KMnHP3O10 (C2/c) by r²SCAN+U shifted to the HSE06 gap -> refractive index at 589 nm (nearly perpendicular to the bc plane) 1.55, refractive index at 589 nm (along b) 1.66, refractive index at 589 nm (at 6° from c) 1.69
BiPd<sub>2</sub>Sr<sub>2</sub> (#71) by r²SCAN+rVV10 -> interband ε2 (0.5 eV) 10, interband ε2 (0.75 eV) 6.5, interband ε2 (1 eV) 10, interband ε2 (1.25 eV) 13, interband ε2 (1.5 eV) 14, interband ε2 (2 eV) 17
Au<sub>2</sub>CaSiTe<sub>4</sub> (#23) by r²SCAN+rVV10 shifted to the HSE06 gap -> refractive index at long wavelengths 2.99, electronic permittivity 8.96, refractive index at 589 nm 3.56, birefringence at long wavelengths 0.413, birefringence at 589 nm 0.718, onset of direct absorption at 1 per μm 1.97 eV
Sn<sub>2</sub>ZnTb (#129) by DFT (r2SCAN) -> formation energy -0.5 eV/atom
Ca7TaSi2N9 (P21/m) by DFT (r2SCAN) -> volume 14 Å³/atom
Ir<sub>4</sub>BaS<sub>8</sub> (#12) by r²SCAN + spin-orbit coupling -> valence spin splitting 0.00 meV, valence spin splitting coefficient α 0.00 eV Å, conduction spin splitting 0.00 meV, conduction spin splitting coefficient α 0.00 eV Å
VYCsBr<sub>6</sub> (#149) by hybrid DFT (HSE06) -> calculated least direct gap 4.15 eV
La3Ni2Al3 (Cmcm) by DFT (r2SCAN) -> interband ε2 (0.5 eV) 88, interband ε2 (0.75 eV) 54, interband ε2 (1 eV) 40, interband ε2 (1.25 eV) 31, interband ε2 (1.5 eV) 24, interband ε2 (2 eV) 19
Al<sub>4</sub>TiSc<sub>3</sub> (#123) by DFT (r2SCAN) -> states at the Fermi level per eV per atom of its element (Sc 3d) 0.47, states at the Fermi level per eV per atom of its element (Ti 3d) 0.67, states at the Fermi level per eV per atom of its element (Al 3p) 0.079
Tm4Ni13C4 (Cmmm) by DFT (r2SCAN) -> states at the Fermi level per eV per atom of its element (Tm 5d) 0.24, states at the Fermi level per eV per atom of its element (Ni 3d) 0.51, states at the Fermi level per eV per atom of its element (C 2p) 0.23
Gd<sub>2</sub>CCl (#166) by DFT (r2SCAN) -> states at the Fermi level 0.24 per eV per atom
Ba3As2P4O16 (C2/c) by r²SCAN shifted to the HSE06 gap -> refractive index at 589 nm (at 3° from a) 1.70, refractive index at 589 nm (nearly perpendicular to the ab plane) 1.73, refractive index at 589 nm (along b) 1.73